First-principles data

At the r2SCAN+U level, rhombohedral Cd2Ga3CrO8 [R-3m, No. 166] shows a field gradient Vzz (Cr) of -2.19 ×10²¹ V/m², a field gradient's asymmetry (Cr) of 0.00, a quadrupole coupling size (Cr) of 7.95 MHz and a highest NQR line (Cr) of 3.97 MHz.